NbP2 (niobium diphosphide) [C2/m, no. 12], (100) face, 3.9 Å thick film | GGA-PBEsol | γ_surf: 2.3 J m⁻²
PbBrI [R3m, no. 160], 2D slab, 3 monolayers | rev-vdW-DF2 (remark: doubtful) | electron affinity χ: 4.0 eV
LaSi2NbO8 [I-4m2, no. 119] | GGA-PBE | static dielectric constant ε0: 20
BiSbSe3 [R3m, no. 160], 2D slab, 2 monolayers | HSE06 | calculated energy gap: 0.7 eV
WSeTe, As replacing Se in a sheet, 1-in-12 replacement | GGA-PBEsol | substitution energy E_sub: 1.7 eV
TiSi2 [C2/c], Al substituting for Si (12-fold site), 1 in 20 | GGA-PBEsol | DOS near EF (about ±0.4 eV): 0.279 states/eV per atom
chalcopyrite silver indium ditelluride | HSE06@PBE | calculated minimum direct band gap: 0.958 eV [expt.: smallest direct gap = 1.12 eV (300 K, absorption)]
wurtzite InAs [P63mc], (10-10) surface, 7.4 Å film | GGA-PBEsol | electron affinity χ: 4.1 eV [expt.: InAs (zinc blende, F-43m): electron affinity = 5.06 eV (single crystal)]
Mo3Al3Si2Ge [C2, no. 5] | PET-OMat-S (machine-learned potential) | incompressibility: 166 GPa
Zn2PI [R3m, no. 160], 2D slab, 1 ML | r2SCAN+D3(BJ) | calculated minimum direct band gap: 1.617 eV
MgB2TiO6 [R-3, no. 148], Sc replacing Ti, 1-in-4 replacement | GGA-PBEsol | net spin magnetic moment per cell: 0.974 Bohr magnetons | largest single-site spin moment (m_max): 0.057 Bohr magnetons
SnPtSe4, 2D slab | GGA-PBE | mh* (harmonic average over directions): 0.404 m0
GeBiSbTe4, sheet | GGA-PBEsol (remark: doubtful) | electron affinity χ: 4.3 eV
TiNbMn2Fe2 [Cmc2_1, no. 36] | LDA | calculated energy gap: 0.0 eV
SnGe9 [Cm], neutral O interstitial, 30-atom cell | GGA-PBEsol | largest displacement of a host atom: 0.506 Å
ordered Na0.75Li0.25Br0.5Cl0.5 [Cmm2, no. 35] | GGA-PBEsol (remark: doubtful) | mh* (harmonic average over directions): 2.911 m0